Calculated properties

DFT-r2SCAN gives tetragonal PdRhSrGe2 (space group P4/nmm) a L* of 81, a CIE 1976 a* coordinate of -3, a yellowness (b*) of 12 and a chroma in the CIE L*a*b* colour space of 12.
DFT-r2SCAN predicts that MgZn2Ga (space group Cmcm) has a L* of 88, a CIE 1976 a* coordinate of 0.00, a yellowness (b*) of -4 and a chroma in the CIE L*a*b* colour space of 4.
DFT-r2SCAN gives HfZr2Pd4P4 (space group Pm) a L* of 76, a CIE 1976 a* coordinate of -1, a yellowness (b*) of 4 and a chroma in the CIE L*a*b* colour space of 4.
DFT-r2SCAN gives CaIrO3 (space group Cmcm) a L* of 49, a CIE 1976 a* coordinate of -1, a yellowness (b*) of -12 and a chroma in the CIE L*a*b* colour space of 12.
DFT-r2SCAN predicts that MgTaCo2 (space group Fm-3m) has a L* of 78, a CIE 1976 a* coordinate of 0.00, a yellowness (b*) of -3 and a chroma in the CIE L*a*b* colour space of 3.
DFT-r2SCAN predicts that La3MgZn4 (space group R-3m) has a L* of 85, a CIE 1976 a* coordinate of -2, a yellowness (b*) of 5 and a chroma in the CIE L*a*b* colour space of 6.
DFT-r2SCAN gives orthorhombic NiZr3P2 (space group Pnma) a L* of 75, a CIE 1976 a* coordinate of 0.00, a yellowness (b*) of 3 and a chroma in the CIE L*a*b* colour space of 3.
DFT-r2SCAN gives orthorhombic Ni5MgAs2 (space group Immm) a L* of 80, a CIE 1976 a* coordinate of 0.00, a yellowness (b*) of 8 and a chroma in the CIE L*a*b* colour space of 8.
DFT-r2SCAN predicts that tetragonal BiSn4Mg5 (space group P4/mmm) has a L* of 86, a CIE 1976 a* coordinate of 2, a yellowness (b*) of 1 and a chroma in the CIE L*a*b* colour space of 2.
DFT-r2SCAN gives monoclinic Al4Ag2La3 (space group C2/m) a L* of 80, a CIE 1976 a* coordinate of 1, a yellowness (b*) of 1 and a chroma in the CIE L*a*b* colour space of 2.
DFT-r2SCAN predicts that ScRhGe (space group Pnma) has a L* of 75, a CIE 1976 a* coordinate of -3, a yellowness (b*) of 2 and a chroma in the CIE L*a*b* colour space of 4.
DFT-r2SCAN gives cubic Al12GaY4 (space group Im-3m) a L* of 87, a CIE 1976 a* coordinate of 0.00, a yellowness (b*) of 4 and a chroma in the CIE L*a*b* colour space of 4.